Calculated properties

Task: estimate the RPBE//rev-vdW-DF2 result for the reaction Al(N(CH3)2)(CH3)* → Al(N(CH3)2)* + CH3* on Mo(110) (remark: this method puts whole depositions too far uphill).
Answer: reaction energy with each species adsorbed separately 0.14 eV